Calculated properties

## LiS<sub>2</sub>Y in #141, -1.6% biaxial strain parallel to (001)
DFT-r2SCAN results
theoretical E<sub>gap</sub>: 2.45 eV

## ordered In<sub>1.5</sub>Al<sub>0.5</sub>Te<sub>3</sub> in #146
MS-PBEl results
theoretical E<sub>gap</sub>: 0.00 eV